Calculated properties

| Formula | Space group | Theory | μ₀H_A (r²SCAN) [T] | κ (magnetic hardness, r2SCAN) | Magnetic energy product limit calculated with r²SCAN [kJ/m³] | Magnetisation μ_0M computed with the r²SCAN functional [T] |
|---|---|---|---|---|---|---|
| iron hydride Fe3H | I4/mmm | DFT (r2SCAN) | -1.1 | 0.00 | 0 | 2.43 |